DFT results

| compound | space group | system | functional | remark | magnetic moment per atom [Bohr magnetons per atom] |
|---|---|---|---|---|---|
| L10 MnRh | P4/mmm | - | LDA | - | 1.95 |
| rhombohedral CrAuS2 | R-3m, #166 | +2% (10-10) biaxial strain | WC | - | 0.00 |
| TiVTaS6 | P3m1 | - | GGA-PBEsol | - | 0.11 |
| monoclinic NiGa2S4 (nickel gallium sulfide) | C2/m, #12 | -1.5% uniaxial deformation along [010] | LDA | - | 0.00 |
| monoclinic NiMnTe4 | P2/m, #10 | - | LDA | - | 0.43 |
| tetragonal Cu3WTi4 | P4/mmm, #123 | - | HSE | - | 0.40 |
| cubic Tl2MoNaF6 | Fm-3m, #225 | +2% biaxial (111) strain at constant perpendicular cell length | EV93 | - | 0.30 |
| tetragonal VAgBaNaSe4 | I-4, #82 | - | optB88-vdW | - | 0.12 |
| tetragonal PtMnO4 | I4_1md, #109 | - | GGA-PBEsol | not the ground state | 0.49 |
| trigonal Mo2SSe2Te | P3m1, #156 | in the unit cell of Sn2SSe2Te | r2SCAN+rVV10 | - | 0.67 |
| tetragonal SnRh2V | I4/mmm, #139 | - | r²SCAN | - | 0.47 |
| trigonal Ni2Pt7 | P-31m, #162 | +1.6% (11-20) biaxial strain | HSE | - | 0.56 |
| Ti2MoVN4 | P3m1 | - | LAK | - | 0.22 |
| tetragonal Ni2BaSi2O7 | I4/mmm, #139 | - | r2SCAN+rVV10 | not the ground state | 0.33 |
| cubic FeCe3N | Pm-3m, #221 | - | PBEsol+SOC | not the ground state | 0.31 |
| rhombohedral PtNiBr6 | R-3, #148 | - | HSEsol | not the ground state | 0.25 |
| CuAl2-type iron digermanide | - | -1.6% uniaxial deformation along [001] | TM | - | 0.44 |
| tetragonal CoMoNb2 | P4/mmm, #123 | [001] axis strained by +3.6%, remaining dimensions unchanged | TASK | - | 0.34 |
| monoclinic InFeAg2O4 | C2/m, #12 | - | HISS | - | 0.00 |
| FeIr5 | Cmmm | +2.4% uniaxial strain along [100] | GGA-PBEsol | - | 0.00 |
| CoCuNi2 | P2/m | - | GGA-PBEsol | - | 0.65 |
| cubic InNi3 | Pm-3m, #221 | +2.4% uniaxial deformation along [001] | r²SCAN | - | 0.24 |
| orthorhombic GaAlCuO4 | Imma, #74 | - | GGA-PBEsol | - | 0.14 |
| cubic Mn3Si (trimanganese silicide) | Pm-3n, #223 | in the unit cell of Mo3Si | TM | - | 2.49 |